Simulation summary

rev-vdW-DF2 predicts that the transition state for diffusion of Cl into the Si/Ti-terminated C54-TiSi2(131) surface (axes a < b < c, 1.4 Cl atoms/nm², between its most stable site on the surface and that 2.15 to 4.3 Å deep) (remark: rough, as the saddle is mainly a motion of other atoms; the saddle leads to a state with a displaced host atom) has a frequency ν of the softer of the two Cl vibrations perpendicular to the diffusion path, host held fixed of 190 1/cm and a Cl local vibrational mode (LVM) frequency, higher of two normal to the migration path, host frozen of 366 1/cm.